Within HSE06, a neutral vacant platinum site (4-fold site) in tetragonal La2Pt3NiSi4 (space group P-4m2) (30-atom supercell, referenced to the pure elements) (remark: doubtful: it includes the strain energy of another functional's geometry) is found to have a defect formation energy of 2.96 eV.
A neutral vacant potassium site in TlSe-type KInS2 (32-atom supercell, referenced to the pure elements) was studied in r2SCAN+rVV10, where its defect formation energy equals 3.94 eV.
Within SevenNet-l3i5 (machine-learned potential), a neutral vacant bismuth site in rhombohedral KCu2BiCl6 (space group R-3) (40-atom supercell, referenced to the pure elements) is found to have a defect formation energy of 2.10 eV.
Within optB86b-vdW, a neutral Ni-on-Ga antisite in Ni5GaBi (space group P4/mmm) (28-atom cell, from the pure elements) (remark: doubtful: it includes the strain energy of another functional's geometry) is found to have a defect formation energy of 1.65 eV.
A neutral vacant oxygen site (6-fold site) in tetragonal Na6S2O9 (space group I4/mmm) (34-atom supercell, referenced to the pure elements) was studied in PBEsol, where its defect formation energy equals 5.00 eV.
A neutral vacant nitrogen site (site 2 of 2) in monoclinic Y2ScZr3N6 (space group C2/m) (36-atom supercell, referenced to the pure elements) was studied in PET-OMAD-S (machine-learned potential), where its defect formation energy equals 4.01 eV.
Within PBEsol, a neutral Sr vacancy (16-fold site) in SrPd2Ga (space group R-3m) (48-atom cell, from the pure elements) is found to have a defect formation energy of 1.96 eV.
Within PET-OMat-S (machine-learned potential), a neutral vacant niobium site (site 2 of 5) in tetragonal Nb14WMn (space group P4/mmm) (32-atom supercell, referenced to the pure elements) is found to have a defect formation energy of 2.39 eV.
Within PBEsol, neutral antisite lanthanum on the yttrium sublattice (site 1 of 2) in tetragonal LaY3Pd12 (space group P4/mmm) (32-atom supercell, referenced to the pure elements) is found to have a defect formation energy of 0.30 eV.
Neutral antisite aluminum on the gallium sublattice (site 5 of 6) in monoclinic Ga6AlBAs8 (space group Pm) (64-atom supercell, referenced to the pure elements) was studied in BEEF-vdW (remark: doubtful: it includes the strain energy of another functional's geometry), where its defect formation energy equals -0.28 eV.
Within mBEEF, a neutral Cu interstitial in Ga3Al2P3Sb2 (space group Cm) (30-atom cell, from the pure elements) (remark: doubtful: it includes the strain energy of another functional's geometry) is found to have a defect formation energy of 1.85 eV.
Within r2SCAN, a neutral C vacancy (next to 1 Mo, 2 W and 3 Zr) in Zr2WMoC4 (space group P2/m) (32-atom cell, from the pure elements) is found to have a defect formation energy of 0.35 eV.
A neutral vacant sulfur site (6-fold site) in rhombohedral LiSbS2 (space group R-3) (48-atom supercell, referenced to the pure elements) was studied in PBEsol+D3(BJ), where its defect formation energy equals 1.97 eV.
Within PBEsol, neutral antisite cadmium on the zinc sublattice (next to 3 S and 1 Se) in trigonal Cd3Zn3S2Se4 (space group P3m1) (48-atom supercell, referenced to the pure elements) is found to have a defect formation energy of 0.05 eV.
A neutral vacant mercury site in trigonal HgZn2S2Te (space group P3m1) (24-atom supercell, referenced to the pure elements) was studied in PBEsol (remark: doubtful), where its defect formation energy equals 1.65 eV.
Within PET-OMat-S (machine-learned potential), a neutral vacant silver site in monoclinic AgZn4 (space group C2/m) (zinc-rich, 30 atoms/cell) is found to have a defect formation energy of 0.42 eV.
A neutral Se vacancy in Ba3SSe2 (space group P-3m1) (24-atom cell, from the pure elements) was studied in PBEsol+D3(BJ) (remark: doubtful), where its defect formation energy equals 5.52 eV.
Within PBEsol, a neutral vacant magnesium site in orthorhombic Mg2CdHgTe4 (space group Amm2) (32-atom supercell, referenced to the pure elements) (remark: doubtful) is found to have a defect formation energy of 3.50 eV.
Within PBEsol, a neutral Te-on-Se antisite in SnGe3SeTe3 (space group Cm) (48-atom cell, from the pure elements) is found to have a defect formation energy of 0.30 eV.
A neutral carbon interstitial defect in trigonal Ti6GaSn2 (space group P31m) (27-atom supercell, referenced to the pure elements) was studied in SCAN+rVV10 (remark: doubtful: it includes the strain energy of another functional's geometry), where its defect formation energy equals -0.66 eV.
A neutral vacant iron site (site 3 of 3) in tetragonal Fe2Ge3 (space group P-4c2) (germanium-rich, 40 atoms/cell) was studied in PET-OMat-S (machine-learned potential) (remark: doubtful), where its defect formation energy equals 0.89 eV.
Neutral antisite gold on the scandium sublattice in tetragonal ScVAu4 (space group P4/mmm) (24-atom supercell, referenced to the pure elements) was studied in PBEsol, where its defect formation energy equals 2.98 eV.
Neutral antisite tellurium on the platinum sublattice in trigonal Pt3SeTe5 (space group P31m) (27-atom supercell, referenced to the pure elements) was studied in PBEsol, where its defect formation energy equals 1.98 eV.
A neutral Ba vacancy in Ba2Sr7 (space group P-3m1) (36-atom cell, Ba-rich) was studied in MACE-MPA-0 (machine-learned potential), where its defect formation energy equals 0.78 eV.